Task: estimate the HSE06 on r2SCAN geometries result for an O atom (neighbours Zn at 1.96 Å (which has 4 O), Zn at 1.98 Å (4 O), Zn at 2.01 Å (4 O), In at 2.20 Å (6 O); 2.57 Å from the defect) at an O vacancy (charge 0; the missing O was bonded to 1 Ga and 3 Zn; nearest metals Ga at 1.4 Å, Zn at 1.7 Å, Zn at 2.0 Å, Zn at 2.2 Å and In at 2.9 Å) in amorphous In-Ga-Zn oxide (In:Ga:Zn = 1:1:2) (remark: such values missed their lab check; a learned potential made the glass).
Answer: NQCC C_Q for ¹⁷O -1.47 MHz and EFG asymmetry parameter η 0.83

Q: What does r2SCAN+rVV10//rev-vdW-DF2 give for the platinum (111) surface with adsorbed N(CH₃)₃ (slab area 1.29 × 10⁻¹⁴ cm² per cell)?
A: The average chemisorption or physisorption energy per adsorbate at 0.8 per nm², negative if bound is -1.71 eV, the average chemisorption or physisorption energy per adsorbate at 1.6 per nm², negative if bound is -1.55 eV, the average chemisorption or physisorption energy per adsorbate at 2.3 per nm², negative if bound is -1.43 eV and the average chemisorption or physisorption energy per adsorbate at 3.1 per nm², negative if bound is -1.20 eV.

Q: What does ωB97M-V with measured sublimation enthalpies give for the reaction 1/2 [RhCl(PF3)2]2(g) + 1/10 Si2H6(g) → Rh(s) + 2 PF3(g) + 1/5 SiCl2(g) + 3/5 HCl(g) (remark: this method missed its lab check)?
A: The ΔHr at 298 K is 0.52 eV.

Q: What does r2SCAN meta-GGA give for a Ga atom (bonded to 5 O; 3.31 Å from the defect) at an O vacancy (charge 0; the missing O was bonded to 3 In and 1 Ga; nearest metals In at 1.7 Å, In at 2.0 Å, Ga at 2.2 Å, In at 2.7 Å and Ga at 3.3 Å) in a-InGaO (In:Ga = 2:1) (remark: not checked against measurements; a learned potential made the glass; includes a lasting rearrangement of the glass; with the core hole its sign may differ)?
A: The Ga 1s binding energy shift in the initial-state approximation, relative to the Ga mean in the pristine film is -0.09 eV and the initial-state contribution to the Ga 1s binding energy shift, referenced to the same atom with no defect present is 0.12 eV.